PBEsol gives trigonal GaBN<sub>2</sub> (P3m1, No. 156) a lattice constant a of 2.873 Å, a unit-cell parameter c of 4.784 Å, a mass density of 5.269 g/cm^3, a mean nearest-neighbor separation of 1.651 Å, a smallest first-neighbour distance of nitrogen of 1.505 Å and a first-shell N bond distance (max.) of 1.925 Å.
r2SCAN predicts that monoclinic Y<sub>4</sub>PSe<sub>2</sub>S (P2/m, No. 10) has a lattice constant a of 6.912 Å, a unit-cell parameter b of 3.999 Å, a unit-cell parameter c of 7.044 Å, a mass density of 5.204 g/cm^3, a mean nearest-neighbor separation of 2.790 Å and an interaxial angle β in the conventional cell of 109.1 °.
PBEsol predicts that CsGeBiBr6 (P312) has a lattice constant a of 7.252 Å, a unit-cell parameter c of 8.040 Å, a mass density of 4.054 g/cm^3 and a mean nearest-neighbor separation of 2.890 Å.
r2SCAN predicts that rhombohedral Ga<sub>4</sub>Al<sub>3</sub>P<sub>3</sub>Sb<sub>4</sub> (R3m, No. 160) has a lattice constant a of 4.147 Å, a unit-cell parameter c of 71.21 Å, a mass density of 4.413 g/cm^3, a mean nearest-neighbor separation of 2.474 Å, a smallest first-neighbour distance of antimony of 2.586 Å and a first-shell Sb bond distance (max.) of 2.673 Å.
HSE06 gives orthorhombic LuSiNO<sub>2</sub> (Imma, No. 74) a lattice constant a of 5.038 Å, a unit-cell parameter b of 7.197 Å, a unit-cell parameter c of 5.144 Å, a mass density of 8.871 g/cm^3 and a mean nearest-neighbor separation of 1.905 Å.
r2SCAN gives monoclinic Ti<sub>12</sub>FeCo<sub>3</sub> (C2/m, No. 12) ((001)-plane biaxial strain: -3%) a lattice constant a of 9.868 Å, a unit-cell parameter b of 8.569 Å, a unit-cell parameter c of 5.512 Å, a mass density of 5.837 g/cm^3, a mean nearest-neighbor separation of 2.483 Å and a smallest first-neighbour distance of iron of 2.447 Å.
r2SCAN gives hexagonal hafnium mononitride (HfN) (P6<sub>3</sub>/mmc, No. 194) (initial symmetry P63/mmc) a lattice constant a of 3.144 Å, a unit-cell parameter c of 5.427 Å, a mass density of 13.76 g/cm^3, a mean nearest-neighbor separation of 2.266 Å and a minimum Hf–neighbor distance d<sub>min</sub> of 2.266 Å. Experimentally, HfN (fcc, Fm-3m) has a density of 13.84 g/cm³ (theoretical density).
r2SCAN predicts that orthorhombic IrCu<sub>2</sub>Al<sub>4</sub> (Cmmm, No. 65) has a lattice constant a of 6.084 Å, a unit-cell parameter b of 8.087 Å, a unit-cell parameter c of 4.078 Å, a mass density of 7.073 g/cm^3, a mean nearest-neighbor separation of 2.527 Å and a smallest first-neighbour distance of copper of 2.524 Å.
r2SCAN predicts that tetragonal Pd<sub>2</sub>AuTl (P4<sub>2</sub>/mmc, No. 131) has a lattice constant a of 6.753 Å, a unit-cell parameter c of 6.122 Å, a mass density of 14.61 g/cm^3 and a mean nearest-neighbor separation of 2.830 Å.
PBEsol gives MnPtNi2N (P4/mmm) (spins parallel) a lattice constant a of 3.769 Å, a unit-cell parameter c of 3.827 Å, a mass density of 11.65 g/cm^3 and a mean nearest-neighbor separation of 2.047 Å.
r2SCAN+rVV10 gives monoclinic C<sub>5</sub>RuSe<sub>5</sub> (C2/c, No. 15) a lattice constant a of 13.61 Å, a unit-cell parameter b of 7.818 Å, a unit-cell parameter c of 11.61 Å, a mass density of 3.306 g/cm^3, a mean nearest-neighbor separation of 1.704 Å and an interaxial angle β in the conventional cell of 115.3 °.
r2SCAN predicts that orthorhombic Pt<sub>3</sub>Pd<sub>2</sub>In (Fddd, No. 70) has a lattice constant a of 5.686 Å, a unit-cell parameter b of 7.895 Å, a unit-cell parameter c of 16.90 Å, a mass density of 15.99 g/cm^3, a mean nearest-neighbor separation of 2.775 Å and a smallest first-neighbour distance of indium of 2.790 Å.